Computed values

A (100)-oriented surface of tetragonal ZrMoN (zirconium molybdenum nitride) in #129 (8.0 Å slab) was studied in LDA, where its work function equals 3.64 eV. rhombohedral Zr-Mn compound Zr6Mn7 in #166 was studied in r2SCAN (remark: without LO-TO splitting), where its highest zone-center phonon equals 274 cm⁻¹. Within PET-OMat-S (machine-learned potential), trigonal Cs2SrMnBr6 (cesium strontium manganese bromide) in #164 is found to have a formation energy of -1.76 eV per atom. Within HISS+SOC, a (11-20)-oriented surface of rhombohedral InGaP2 (indium gallium phosphide) in #166 (4.0 Å slab) is found to have an ionization energy of 5.49 eV. Within PBEsol, a (100)-oriented surface of monoclinic Br2Cl4Cs2Zr in #12 (12.8 Å slab) is found to have a surface energy of 0.09 J/m². N_O in rhombohedral B2GaLuO6 in #148 (16.7% N substitution) was studied in r2SCAN0, where its theoretical widest gap near the Fermi level equals 4.170 eV, its theoretical gap between filled and empty levels equals 4.170 eV, its net spin moment of the cell equals 1 μB and its largest spin moment on one atom equals 0.606 μB. A (100)-oriented surface of orthorhombic CsIO3 in #31 (13.1 Å slab) was studied in MACE-MPA-0 (machine-learned potential), where its surface energy equals 0.21 J/m². Within HSE12s, a (010)-oriented surface of monoclinic BrCsF2Sn in #8 (10.7 Å slab) is found to have an ionization energy of 6.16 eV. Within PET-OMat-S (machine-learned potential), P_Se in monoclinic CrS5SeTa2 in #8 (substituted fraction x = 1/4) (remark: doubtful: it includes the strain energy of another functional's geometry) is found to have a substitution energy of 1.43 eV. Within PBEsol, Pd substituting for Pt (site 1 of 2) in Pt4Cu3 in R3 (1 in 16) is found to have a density of states within about 0.4 eV of the Fermi level of 0.810 states/eV per atom. rhombohedral Ga5Al2N7 (gallium aluminum nitride) in #160 was studied in SCAN, where its theoretical widest gap near the Fermi level equals 2.596 eV and its theoretical gap between filled and empty levels equals 2.596 eV. Cl_S in orthorhombic Mg4STe3 in #31 (substituted fraction x = 1/4) was studied in r2SCAN, where its substitution energy equals 2.08 eV. Within r2SCAN, the (100) surface of Co2Ge in Pnma (4.9 Å film) is found to have a surface energy of 1.12 J/m². Sn substituting for P in SrGeP2O8 in C2/m (1 in 8) was studied in DD-RSH-CAM (remark: doubtful), where its theoretical widest gap near the Fermi level equals 6.041 eV. Within rVV10, Ge4SeTe2S in Cm is found to have an electron effective mass of 0.34 electron masses. Zn2Al2InMnS8 in C2/m was studied in PBEsol, where its volume equals 18.5 Å³ per atom. Within r2SCAN, the (10-10) surface of BaRh2Sn in P63/mmc (11.8 Å film) is found to have a surface energy of 1.29 J/m². A (001)-oriented surface of monoclinic Zr-In compound Zr2In in #12 (13.8 Å slab) was studied in HSE03, where its density of states within about 0.2 eV of the Fermi level equals 0.795 states/eV per atom. Within HSE03, NbWCo6 in P-6m2 is found to have a density of states within about 0.4 eV of the Fermi level of 0.603 states/eV per atom. A neutral Ru-on-Nb antisite in ZrNbRu2 in Fm-3m (32-atom cell, from the pure elements) was studied in SevenNet-l3i5 (machine-learned potential), where its formation energy equals 0.30 eV. Within OFR2, Ga_Nb in CuAu-type IrNb (substituted fraction x = 1/16) (remark: doubtful: it includes the strain energy of another functional's geometry) is found to have a substitution energy of 0.30 eV. Within PBEsol+D3, a (010)-oriented surface of monoclinic Ag2ZnIn2S5 (silver zinc indium sulfide) in #8 (7.9 Å slab) is found to have an electron affinity of 4.42 eV. tetragonal LaYNb2O8 (lanthanum yttrium niobium oxide) in #82 was studied in SevenNet-l3i5 (machine-learned potential), where its volume equals 13.7 Å³ per atom. Within TPSS, Vac_Sc^0 (site 1 of 2) in monoclinic YSc2In3N6 (yttrium scandium indium nitride) in #8 (24-atom supercell, referenced to the pure elements) (remark: doubtful: it includes the strain energy of another functional's geometry) is found to have a formation energy of 9.07 eV. trigonal Ba3Al2SnO9 (barium aluminum tin oxide) in #164 was studied in PBEsol, where its density of states within about 0.4 eV of the Fermi level equals 0.729 states/eV per atom. Within HSE06, a (110)-oriented surface of cubic Rh-Co-Zn-Sn compound RhCoZnSn in #216 (6.4 Å slab) is found to have a density of states within about 0.2 eV of the Fermi level of 0.282 states/eV per atom and a largest spin moment on one atom of 1.915 μB. Within N12-SX, a (100)-oriented surface of orthorhombic BiGaO3 (bismuth gallium oxide) in #62 (8.4 Å slab) is found to have an ionization energy of 6.14 eV. Within BEEF-vdW, the (001) surface of Ti3Cu2O in P4132 (5.0 Å film) is found to have a density of states within about 0.2 eV of the Fermi level of 1.055 states/eV per atom. MgRuRhSi in F-43m was studied in BEEF-vdW (remark: doubtful: it includes the strain energy of another functional's geometry), where its formation energy equals -0.58 eV per atom. Within PET-OMat-S (machine-learned potential), a (100)-oriented surface of tetragonal Mo-Co-Ni compound MoCoNi2 in #139 (5.2 Å slab) is found to have a surface energy of 2.80 J/m². Within SCAN+rVV10, a (001)-oriented surface of wolframite-type GaO4Ta (5.0 Å slab) is found to have an ionization energy of 7.37 eV. Within v2-sregTM, tetragonal Nb-Ni compound NbNi in #123 is found to have a density of states within about 0.2 eV of the Fermi level of 0.915 states/eV per atom and a mean Fermi velocity of 4.409 10⁵ m/s.